1. Rb2Ba6Pd (P-3m1): optB86b-vdW total magnetic moment per atom 0.00 μ_B/atom
2. LiIrIn2 (Fm-3m, No. 225): r2SCAN+rVV10 total magnetic moment per atom 0.00 μ_B/atom
3. In2GeCl6 (Fm-3m, No. 225): r2SCAN+rVV10 total magnetic moment per atom 0.00 μ_B/atom
4. In2SnO5 (Cmcm, No. 63): HSE total magnetic moment per atom 0.00 μ_B/atom
5. Hf2NbAl (Cmcm, No. 63): r²SCAN total magnetic moment per atom 0.00 μ_B/atom
6. In2Si3TeO12 (P2, No. 3): HSE total magnetic moment per atom 0.00 μ_B/atom
7. BaY2ZnTe5 (I4/mcm): r²SCAN total magnetic moment per atom 0.00 μ_B/atom
8. Rb3O (C2/m): optB86b-vdW total magnetic moment per atom 0.00 μ_B/atom
9. Ge3Te5 (R-3m, No. 166): r2SCAN+rVV10 total magnetic moment per atom 0.00 μ_B/atom
10. LaRu3B2 (P6/mmm, No. 191): r²SCAN total magnetic moment per atom 0.00 μ_B/atom
11. Ra6YAc(BO3)6 (R-3, No. 148): PBE0 total magnetic moment per atom 0.00 μ_B/atom
12. HfTi3TaN5 (Imm2, No. 44): r²SCAN total magnetic moment per atom 0.00 μ_B/atom
13. ordered Sn0.5Ge0.5Te (Fd-3m, No. 227): r2SCAN+rVV10 total magnetic moment per atom 0.00 μ_B/atom
14. beryllium molybdate (BeMoO4) (P3_121, No. 152): r²SCAN total magnetic moment per atom 0.00 μ_B/atom
15. Mg4VO5 (C2/m, No. 12): r2SCAN+U total magnetic moment per atom 0.00 μ_B/atom
16. Ti3Rh2SnO (Fd-3m, No. 227): GGA-PBEsol total magnetic moment per atom 0.00 μ_B/atom